{"formula": "a-SiO2 (4.1 Si-CH3/nm²)", "case": "C atom (in CH3; bonded to 3 H, and to Si of the surface) of reacted GaMe3 (split into C2H6Ga (on O) and CH3 (on Si)), coverage 0.69 × 10¹⁴ cm⁻²", "xc": "r2SCAN on r2SCAN+rVV10 geometries", "remark": "one small patch, and a learned potential made the glass; other products may be lower", "Q_Bader of C (ground state) [e]": -0.76, "net Bader charge of the core-ionized carbon atom, core-hole charge included [e]": -1.43, "increase in the adsorbate's Bader electron population with the core hole (an overestimate of the charge transfer)": 0.22}